DFT results

rev-vdW-DF2 predicts that the Mo2N(001) slab (β phase, Mo/N termination) with MoO(NH2) adsorbed has a shortest adsorbate-surface Mo-Mo bond length of 2.61 angstrom, a shortest N–Mo bond length between adsorbate and surface of 2.19 angstrom, a shortest O–Mo bond length between adsorbate and surface of 2.03 angstrom, an adsorbate Mo–N bond length of 2.11 angstrom, an adsorbate N–H bond length of 1.03 angstrom and an adsorbate Mo–O bond length of 1.83 angstrom.
rev-vdW-DF2 gives Mo(cyclo[C(CHCH3)CHCHCHCH])(EtCp) adsorbed on Mo(110) a shortest adsorbate-surface Mo-Mo bond length of 2.57 angstrom, a shortest C–Mo bond length between adsorbate and surface of 2.19 angstrom, a shortest H–Mo bond length between adsorbate and surface of 2.15 angstrom, a longest C-C bond length in the adsorbate of 1.53 angstrom, a d_max(Mo-C) within the adsorbate of 2.45 angstrom and an adsorbate Mo–H bond length of 2.09 angstrom.